Calculated properties

DFT-LDA run on SnZnMgO4 (Cm) (remark: doubtful) finished: computed max. energy gap near EF = 0.566 eV
HSE06 hybrid DFT run on InHgTlCl6 (P312), neutral Cl self-interstitial, 27-atom cell (remark: doubtful) finished: computed max. energy gap near EF = 1.976 eV
r2SCAN+rVV10 run on Co3B2O6 (Pnnm), In substituting for Co (site 2 of 2), 1 in 12 (remark: not the ground state) finished: computed max. energy gap near EF = 0.827 eV, computed gap between the highest occupied and lowest unoccupied levels = 0.032 eV
PBEsol0 run on lanthanum fluoride molybdate (C2/m), substitutional N on the O site (site 1 of 3), 1 in 16 (remark: doubtful) finished: computed max. energy gap near EF = 3.003 eV